[PET-OMat-S (machine-learned potential)] Fe1 Ni4 Pd2 (C2/m): shear modulus (Hill average) = 76.50 GPa, Young's modulus (Hill average) = 201.4 GPa, Poisson's ratio (Hill average) = 0.316, longitudinal speed of sound in a polycrystal = 5.375 km/s, transverse speed of sound in a polycrystal = 2.786 km/s, elastic Debye temperature = 404.2 K
[SevenNet-0 (machine-learned potential)] Ni2GeSi (P21): shear modulus (Hill average) = 21.88 GPa, Young's modulus (Hill average) = 62.76 GPa
[EAM (force field)] Co1 Fe7 Ni6 (P4/mmm): shear modulus (Hill average) = 51.04 GPa, Young's modulus (Hill average) = 136.5 GPa, elastic constant C11 = 256.9 GPa, elastic constant C12 = 35.72 GPa, elastic constant C13 = 124.5 GPa, elastic constant C33 = 170.4 GPa
[GGA-PBE] Ga1 In2 Sb3 (Imm2) (remark: doubtful): shear modulus (Hill average) = 20.76 GPa, Young's modulus (Hill average) = 52.90 GPa, Poisson's ratio (Hill average) = 0.274, Vickers hardness (empirical estimate) = 3.134 GPa, longitudinal speed of sound in a polycrystal = 3.525 km/s, transverse speed of sound in a polycrystal = 1.966 km/s
[PET-OMat-S (machine-learned potential)] Co6 Ge4 Mg1 Si2 (P-6m2): shear modulus (Hill average) = 84.13 GPa, Young's modulus (Hill average) = 214.9 GPa, highest zone-centre vibration of the computed cell = 395.0 cm⁻¹
[PET-OMat-S (machine-learned potential)] In2 P1 Sb1 (R3m): shear modulus (Hill average) = 20.47 GPa, Young's modulus (Hill average) = 53.06 GPa, elastic constant C11 = 75.27 GPa, elastic constant C12 = 28.08 GPa, elastic constant C13 = 24.20 GPa, elastic constant C33 = 86.91 GPa
[GGA-PBEsol] cubic perovskite lead metastannate: shear modulus (Hill average) = 86.67 GPa, Young's modulus (Hill average) = 220.8 GPa, elastic constant C11 = 293.6 GPa, elastic constant C12 = 97.17 GPa, elastic constant C44 = 79.72 GPa
[PET-OMat-S (machine-learned potential)] CuAu-I-type Ga2SbAs: shear modulus (Hill average) = 33.04 GPa, Young's modulus (Hill average) = 81.66 GPa, energy of mixing from GaSb and GaAs in the F-43m structure = 26.52 meV/atom, Poisson's ratio (Hill average) = 0.236, longitudinal speed of sound in a polycrystal = 4.289 km/s, transverse speed of sound in a polycrystal = 2.522 km/s
[EAM (force field)] AgAu (P4/mmm): shear modulus (Hill average) = 34.50 GPa, Young's modulus (Hill average) = 95.49 GPa, highest zone-centre vibration of the computed cell = 168.3 cm⁻¹, energy of mixing from Ag and Au in the Fm-3m structure = 1.003 meV/atom, Poisson's ratio (Hill average) = 0.384, longitudinal speed of sound in a polycrystal = 3.481 km/s
[MACE-MPA-0 (machine-learned potential)] Al3 Ga1 In4 P8 (P3m1): shear modulus (Hill average) = 36.20 GPa, Young's modulus (Hill average) = 94.11 GPa, elastic constant C11 = 131.5 GPa, elastic constant C12 = 63.58 GPa, elastic constant C13 = 43.66 GPa, elastic constant C33 = 140.6 GPa
[PET-OMAD-S+D3(BJ) (machine-learned potential)] Al1 Ga6 In1 Sb8 (F-43m): shear modulus (Hill average) = 25.79 GPa, Young's modulus (Hill average) = 66.56 GPa, highest zone-centre vibration of the computed cell = 317.1 cm⁻¹
[PET-MAD-S 1.6 (machine-learned potential)] Ge5 Pb1 Si3 Sn1 (P1): shear modulus (Hill average) = 37.61 GPa, Young's modulus (Hill average) = 94.11 GPa, highest zone-centre vibration of the computed cell = 383.6 cm⁻¹, energy of mixing from Sn2Si3Ge5 and Pb2Si3Ge5 in the C2 structure = 0.087 meV/atom, Poisson's ratio (Hill average) = 0.251, longitudinal speed of sound in a polycrystal = 4.646 km/s